Calculated properties

## shorted metal-ferroelectric-metal structure of Pca2_1 ZrO2(001) with Mo(110) as top and bottom electrodes, 8 cation planes thick, bcc Mo strained to fit the film, abrupt single-domain model, polarization counted from cubic fluorite, with 1/2 O removed and 1/2 N added for each outermost cation at its top interface, polarized away from the top interface
PBEsol with a finer k-mesh on r²SCAN+rVV10 geometries results
remark: not checked against measurements; includes any change in the interface's reconstruction
energy change from the stoichiometric interface (relative to O2 and N2 at 0 K, uncorrected): 2.07 eV per O replaced

## short-circuited TiN(111)/Pca2_1-ZrO2(001)/TiN(111) heterostructure with each electrode terminated by its Ti plane, 8 cation planes thick, rock-salt TiN strained to fit the film, abrupt single-domain model, polarization counted from cubic fluorite, with 1/2 O removed and 1/2 F added for each outermost cation at its top interface, polarized away from the top interface
PBEsol with a finer k-mesh on r²SCAN+rVV10 geometries results
remark: not checked against measurements; includes any change in the interface's reconstruction
energy change from the stoichiometric interface (relative to O2 and F2 at 0 K, uncorrected): 0.94 eV per O replaced

## polar orthorhombic Hf0.5Zr0.5O2(001) thin film (space group Pca2_1) with silicon-terminated CoSi2(001) top and bottom electrodes shorted together, 8 cation planes thick, ordered alloy, fluorite-type CoSi2 strained to fit the film, abrupt single-domain model, polarization counted from cubic fluorite, with 1/2 O removed and 1/2 N added for each outermost cation at its top interface, polarized toward the top interface
RPBE on r²SCAN+rVV10 geometries results
remark: not checked against measurements; the electrode is strained by up to 5.1%; includes any change in the interface's reconstruction
energy change from the stoichiometric interface (relative to O2 and N2 at 0 K, uncorrected): 3.16 eV per O replaced